Computed values

Sr₂ZrSnO₆ (P4/mmm, #123), constrained to the Ba₂ZrSnO₆ lattice; DFT (LDA); m_e* 0.36 m_0
ordered W₀.₅Mo₀.₅SeTe (P3m1, #156), ε_[1-100] = -1.6%, uniaxial; MACE-MPA-0+D3(BJ) (machine-learned potential); lowest zone-center optical phonon frequency (negative if imaginary) 17.68 1/cm
tungsten(VI) oxide (P-42₁m, #113); DFT-PBE; ΔE relative to P4/nmm -4.25 meV/atom
Ge3Hf3N8 (P-6); DFT-PBE; directionally averaged hole effective mass (harmonic mean) 1.343 m_0
InAlSb2 (P3m1), +1.5% uniaxial strain along [11-20], other dimensions held; DFT-PBEsol; lowest zone-center optical phonon frequency (negative if imaginary) 35.84 1/cm
tin(II) telluride (P6₃/mmc, #194), starting model isostructural with NiAs; PET-OMAD-S (machine-learned potential); Debye temperature Θ_D from the average sound velocity 144.2 K [experiment: SnTe (cubic, Fm-3m): Debye temperature = 140 K]
Ga₆Se₇ (P2₁/m, #11); DFT-PBEsol; mean first-shell distance at the Ga site 2.631 Å
NbTiSi₂ (Cmmm, #65); DFT-PBE; K_0 146 GPa